DFT results

crystal; space group; functional; distance between the nearest gadolinium and nitrogen atoms [Å]; distance between the nearest gadolinium and bromine atoms [Å]
Gd2NBr2; P-3m1; r2SCAN+rVV10; 2.50; 2.90